Simulation summary

Q: What does r2SCAN+U give for bixbyite Ni2O3?
A: The ⟨V_Bader⟩(Ni) is 7.9 Å³ and the ⟨V_Bader⟩(O) is 10.5 Å³.